## TiMn$_{2}$Pt$_{3}$(010) (Cmmm), 5.9 Å thick
DFT-r2SCAN results
remark: not the ground state; doubtful
work function: 4.55 eV